DFT results

| Crystal | Symmetry | System | Method | Total magnetic moment of the cell with one extra H atom relative to the pristine cell [μ_B] |
|---|---|---|---|---|
| Mo₃C₂ | R3̄c | interstitial H (Hᵢ) | r²SCAN | 0.00 |
| V₂TaC₂ | R3̄m | interstitial H (Hᵢ) | r²SCAN | 0.00 |
| Ti3Ni7 | C2/m | interstitial H | OFR2 | 0.00 |
| PtLaSr | Pmmn | interstitial H (Hᵢ) | r²SCAN | 0.00 |
| Nb₅Ge | Cmmm | interstitial H (Hᵢ) | r²SCAN | 0.00 |
| Hg₂Mg₅Ba | Immm | interstitial H (Hᵢ) | r²SCAN | 0.00 |
| Zr2TaC3 | I4/mmm | interstitial H | r²SCAN | 0.00 |
| Zn₃Ba₂Si | Fmmm | interstitial H (Hᵢ) | r²SCAN | 0.49 |
| Mg5Zn2 | Ibam | interstitial H | r²SCAN | 0.00 |
| MoTaC | C2/m | interstitial H (Hᵢ) | r²SCAN | 0.00 |
| SiO2 | I-42d | interstitial H | r²SCAN | 1 |
| khatyrkite (copper dialuminide) | - | interstitial H (Hᵢ) | revTPSS | 0.00 |
| Ta2V3C4 | C2/m | interstitial H | r²SCAN | 0.00 |
| Pd₂Mg₅ | P6₃/mmc | interstitial H (Hᵢ) | r²SCAN | 0.00 |
| In₈AgLa₂ | P4/mmm | interstitial H (Hᵢ) | revTPSS | 0.00 |
| Ti2Ni-type PdMg₂ | - | interstitial H (Hᵢ) | r²SCAN | 0.00 |